First-principles data

reaction of Ta(CH3)Cl2F2 with HF to form TaCl2F3 and CH4 in the gas phase | ωB97X-D3(BJ) | r_Ta–F (new bond in product 1): 1.88 Å | Mayer bond order of the first product's new tantalum–fluorine bond: 1.05 | net atomic charge of Ta in the first product by Hirshfeld partitioning: 0.83 e | r(H–C) for the bond formed in the second product: 1.10 Å | MBO of the newly formed H–C bond in product 2: 1.00